rev-vdW-DF2//r2SCAN+rVV10 predicts that the reaction O-SiMe3* + GaMe3 → O-GaMe2* + SiMe4 (inhibitor's displacement; following O-H* + SiMe3(NMe2) → O-SiMe3* + HNMe2; the grafted Si is bonded to one O of the surface) on α-cristobalite SiO2(101) with 4.9 single silanols per nm² (1.63 nm² cell) (remark: not checked against measurements) has an E_a (relative to the adsorbed state) of 2.53 eV, an E_TS relative to separated reactants of 1.84 eV, a barrier for the back reaction of the adsorbed products of 2.14 eV and an energetic span δE, max(E_j − E_i) with state j after state i, desorption included of 2.53 eV.

optB88-vdW//r2SCAN+rVV10 gives the reaction Ru(tmm)(CO)3 → Ru(tmm)(CO)2* + CO (Ru(tmm)(CO)3 = tricarbonyl(trimethylenemethane)ruthenium) on H-covered Si₀.₅Ge₀.₅(100)-(2×1) in which both atoms of every dimer carry one H each (1.22 nm² of surface per supercell) (remark: r2SCAN+rVV10 missed its lab check on barriers; one random arrangement of the alloy) an activation energy E_a referenced to the adsorbed state of 1.60 eV and an E_TS relative to the separated reactants of 1.05 eV.

rev-vdW-DF2//r2SCAN+rVV10 gives the etch step (*Si)GeH3 + HCl(g) → *SiH + GeH3Cl(g) (HCl breaking the last Ge-Si back bond) on Si(111), with one H on each top Si atom (1.15 nm² cell) (remark: r2SCAN+rVV10 missed its lab check on barriers) an activation energy E_a, referenced to the adsorbed state of 1.54 eV, a transition state energy with respect to the separated reactants of 1.40 eV, an E_TS − E_products(ads) of 1.72 eV and a highest overall barrier between any state and a later state, with the desorption step counted of 1.54 eV.

rev-vdW-DF2 on r2SCAN+rVV10 geometries gives the reaction Al-O + NH3 → Al-NH2 + H-O of one molecule with one Al-O bond in glassy Al₂O₃ (for cleavage of one 1.83 Å bond selected for a low transition-state energy, where the attacked Al has 5 O neighbors and the departing O has 3 Al neighbors, with angles of 118° and 148° to the bond at that O) (remark: barely checked against measurements; a learned potential made the glass; other bonds change too; probably about 0.2 eV too low, to judge by coupled cluster on molecules; the search is unsure in glasses with a metal) a barrier to reaction from the molecule's energetically most favourable state beside the bond of 0.75 eV.

rev-vdW-DF2//r2SCAN+rVV10 gives the etch step (*N)2(*NH)Si(OH) + HF(g) → (*N)2(*NH)SiF + H2O(g) (HF replacing OH) on β-Si₃N₄(0001) with a mixed termination of 6.0 NH₂ nm⁻² and 6.0 NH nm⁻² (simulation box with 1.50 nm² in-plane area) (remark: r2SCAN+rVV10 missed its lab check on barriers) a forward barrier from the adsorbed state of 1.62 eV, a TS energy relative to isolated reactants of 0.93 eV and a transition-state energy relative to the adsorbed products of 1.61 eV.

optB88-vdW//r2SCAN+rVV10 predicts that the reaction C3H9Si* + H2O → C3H10OSi + H* at a full inhibitor layer of hexamethyldisilazane (bound by SiMe3(NHSiMe3) + H* → SiC3H9* + SiC3H11N; 2.5 per nm²) on amorphous HfO₂ with 6.7 OH/nm² (1.19 nm² of surface per supercell) (remark: r2SCAN+rVV10 missed its lab check on layers' densities and losses; one patch of a glass that a learned potential made) has an activation energy E_a referenced to the adsorbed state of 2.12 eV, an E_TS relative to the separated reactants of 1.17 eV, a reaction energy with the products still adsorbed, referenced to the separated reactants of -0.35 eV, a ΔE_rxn (separated reactants → separated products) of 0.55 eV and a reaction energy for desorption of the gaseous product of 0.90 eV.

r2SCAN+rVV10 predicts that the etch step (*Ge)2(*GeBr)GeBr → the surface without it + GeBr2(g) (GeBr2 leaving, with its neighbour's Br; once the site has reacted with 1 Br2) on clean p(2×2)-reconstructed Ge(100) surface with buckled dimers (periodic surface cell, 1.28 nm² in area) (remark: this method missed its lab check on barriers; a lower path may exist; for the first to leave a perfect terrace; the products lie above the transition state; the saddle covers only part of the step) has an activation barrier of 1.57 eV and a highest overall barrier between any state and a later state, with the desorption step counted of 3.99 eV.

rev-vdW-DF2//r2SCAN+rVV10 gives the reaction C6H6 → C6H5* + H* (by C-H scission) on bare Mo(110) (1.12 nm² cell) (remark: r2SCAN+rVV10 missed its lab check on barriers) an activation energy E_a referenced to the adsorbed state of 0.86 eV and an E_TS relative to the separated reactants of -1.65 eV.